Simulation summary

formula & system & theory & remark & ⁷¹Ga NMR quadrupolar coupling parameter C_Q [MHz] \\
\hline
InGaZnO$_4$ quenched into the amorphous state at 270 K ps⁻¹ & Ga atom (bonded to 4 O; 3.51 Å from the defect) at interstitial H (charge -1; as H on metal; nearest metals Zn at 1.7 Å, In at 1.8 Å, Ga at 3.0 Å, Zn at 3.0 Å and Ga at 3.5 Å) & HSE06 on r²SCAN geometries & such values missed their lab check; a learned potential made the glass; usually not the lowest form at this charge & -23.4 \\